tetragonal Al₃Hf₈Ge (P422, tetragonal), Ga substituting for Al (site 2 of 3), 1 in 6
functional: PBEsol
length of lattice vector a: 6.665 angstrom
lattice parameter c: 5.240 angstrom
avg. dopant–NN distance (10 neighbors): 2.786 angstrom
relative change in volume per atom: -0.351 %